DFT results

Crystal & Symmetry & System & Functional & Result \\
\hline
monoclinic HfCoNiSi$_2$ & C2/m, monoclinic & (010) face, film thickness 5.5 Å & MACE-MPA-0 (machine-learned potential) & surface energy 2.22 J/m2 \\
potarite (PdHg) & P4/mmm & neutral Hg vacancy, 32-atom cell, Pd-rich & PBE & defect formation energy 0.50 eV \\